With PBEsol, we obtain for monoclinic Tl2BaCd2Se4 [C2/m] a shear modulus (Hill average) of 6.50 GPa, a Young's modulus (Hill average) of 17.71 GPa, a Poisson's ratio (Hill average) of 0.362, a longitudinal speed of sound in a polycrystal of 2.134 km/s and a transverse speed of sound in a polycrystal of 0.993 km/s. Calculations on rhombohedral In2Ga5As5Sb2 [R3m] with SevenNet-0 (machine-learned potential) yield a shear modulus (Hill average) of 19.60 GPa, a Young's modulus (Hill average) of 51.62 GPa, an elastic constant C11 of 76.08 GPa, an elastic constant C12 of 35.15 GPa, an elastic constant C13 of 30.77 GPa and an elastic constant C33 of 76.93 GPa. Calculations on tetragonal Cs2InCl5 [P4/mmm] with PBEsol yield a shear modulus (Hill average) of 6.20 GPa, a Young's modulus (Hill average) of 15.82 GPa, an elastic constant C11 of 19.94 GPa, an elastic constant C12 of 2.02 GPa and an elastic constant C13 of 6.28 GPa. Calculations on cubic NaCdF3 [Pm-3m] with PBEsol yield a shear modulus (Hill average) of 18.58 GPa, a Young's modulus (Hill average) of 50.81 GPa, an elastic constant C11 of 127.3 GPa, an elastic constant C12 of 32.24 GPa and an elastic constant C44 of 8.70 GPa.